Computed values

When a film with its surfaces parallel to the (111) planes of Co1 Pt3 (≈11 Å thick, Co → Fe substitution at the outermost Co sites) is calculated with GGA-PBEsol, the work function φ is 5.50 eV.